DFT results

* RbSr2SbCl8 (space group P2/m): r2SCAN+rVV10 energy above the ground-state hull 102 meV atom⁻¹, crystal binding energy relative to isolated atoms 3.63 eV per atom, D_calc 2.91 g/cm^3, formation energy E_f calculated with spin–orbit coupling (SOC) -2.129 eV per atom
* Hf2ZrV9 (space group R-3m): r²SCAN average volume per atom 16.2 A^3/atom
* MgHfF6 (space group R-3): r²SCAN closest Mg–F contact distance 1.98 Å, closest Hf–F contact distance 2.00 Å
* Pr3Ni (space group Pnma): r²SCAN closest Pr–Ni contact distance 2.83 Å
* NaAg5Cl6 (space group C2/m): r²SCAN average volume per atom 21.4 A^3/atom
* Sc8RhAu2 (space group C2/m): r²SCAN ρλ along the worst axis 61.4 ×10⁻¹⁶ Ω m², current spin polarization 66 %
* CuC3H6S3I (space group P-1): r2SCAN+rVV10 shifted to the HSE06 gap index of refraction at 22° to the a-axis for a wavelength of 589 nm 1.91, index of refraction at 589 nm along a principal axis tilted 42° from b 2.18, principal index of refraction at λ = 589 nm with vibration direction 33° from c 2.46
* Ag3AuSn6 (space group P2_1/c): r²SCAN Drude plasma frequency 4.68 eV, rms electron group velocity at EF 6.68 ×10⁵ m/s, ρ0λ product 16.1 ×10⁻¹⁶ Ω m², min. plasma freq. 4.48 eV, maximum plasma energy ħω_p 4.94 eV, ρλ along the most favorable axis 14.2 ×10⁻¹⁶ Ω m²
* Tl2Pb2US6 (space group C2/m): r2SCAN+rVV10 average volume per atom 28.9 A^3/atom
* CaIn7 (space group Fm-3m): r²SCAN electric field gradient Vzz at Ca 0.00 ×10²¹ V/m²
* Al2O3 (space group P2_1/c): r2SCAN shifted to the HSE06 gap refractive index n along [010] at λ = 589 nm 1.64, index of refraction at 15° to the a-axis for a wavelength of 589 nm 1.65, principal index of refraction at λ = 589 nm with vibration direction 44° from c 1.67 [experiment: Al2O3 (ruby, R-3c): refractive index = 1.766 (at 632.8 nm, in the basal plane, ruby)]
* CrFe2 (space group P-3m1): r²SCAN net magnetic moment μ 1.35 μB/atom
* Na4CuMo3O12 (space group P-1): r2SCAN shifted to the HSE06 gap absorption threshold for vertical transitions at α = 1 μm⁻¹ 3.99 eV, calculated excess of the optical onset over the energy gap 0.01 eV, absorption threshold for vertical transitions at α = 10 μm⁻¹ 5.93 eV, linear absorption coefficient (direct transitions, 589 nm) 0.00 per μm, ideal PCE at 0.5 μm absorber thickness (direct transitions only) 0.0 %
* YAg(SeO4)2 (space group R-3): r²SCAN mean Bader effective charge QB of Ag 0.78 e, mean Bader effective charge QB of Y 2.37 e, mean Bader effective charge QB of Se 2.99 e, mean Bader effective charge QB of O -1.14 e
* CsAg3S2 (space group C2/m): HSE calculated energy gap 1.31 eV
* Mg2Ge2As3P (space group C2): GW (G₀W₀@r2SCAN) calculated smallest direct gap 1.98 eV, Z(VBM) 0.76, Z factor at the conduction band edge 0.78, calculated SOC-corrected band gap 1.95 eV, calculated min. direct gap (incl. SOC) 1.95 eV